First-principles data

vdW-DF-C09 predicts that the MnZr4 (100) surface (I4/m, No. 87) (11.7 Å film) (remark: doubtful: it includes the strain energy of another functional's geometry) has a surface energy of 2.3 J/m2.

r2SCAN meta-GGA gives the ZnPtRhSc (110) surface (F-43m, No. 216) (4.4 Å film) a surface energy of 1.5 J/m2.

HSE06 hybrid DFT gives the Zn2AgBa (11-20) surface (R-3m, No. 166) (9.0 Å film) (remark: doubtful: it includes the strain energy of another functional's geometry) a surface energy of 0.6 J/m2.

DFT (PBEsol) gives the PbFCl-type yttrium sulfide fluoride (100) surface (14.9 Å film) a surface energy of 0.9 J/m2.